DFT results

La2TeSeS in P2/m; HSE06+D3(BJ); shear modulus (Hill average) 14.49 GPa; Young's modulus (Hill average) 38.21 GPa; highest zone-centre vibration of the computed cell 227.3 cm⁻¹; energy of mixing from La2Te2S and La2Se2S in the R-3m structure 5.041 meV/atom; Poisson's ratio (Hill average) 0.319